Computed values

Q: What does MACE-MPA-0 (machine-learned potential) give for Lu3AlO6 in Cm?
A: The formation energy is -3.51 eV/atom.

Q: What does r2SCAN give for YAl2N3 in P2_1/m?
A: The volume is 10.8 Å³/atom.